O2/α-cristobalite SiO2(101), surface groups: 2.4 OSiMe3 nm⁻² + 2.4 OH nm⁻², non-dissociative adsorption, θ = 0.61 nm⁻²; r2SCAN+rVV10 (remark: one of several forms of this termination; at best metastable, as a reacted form is lower in r2SCAN+rVV10); deformation energy of the surface 0.00 eV; deformation energy of the adsorbate 0.00 eV; interaction energy of the deformed adsorbate and surface -0.21 eV; nonlocal dispersion term of the adsorption energy -0.13 eV; zero-point energy change on adsorption 0.02 eV; highest harmonic wavenumber of the adsorbate 1622 cm-1